## HfBaAs₂ (space group P6₃/mmc), (11-20) surface plane, film thickness 6.0 Å
r2SCAN results
density of states N(E) averaged over approximately E_F ± 0.2 eV: 0.461 states/eV per atom

## FeLiO₃ (space group Pnna), (100) surface plane, film thickness 9.5 Å
PBEsol results
remark: not the ground state
surface energy: 1.0 J m⁻²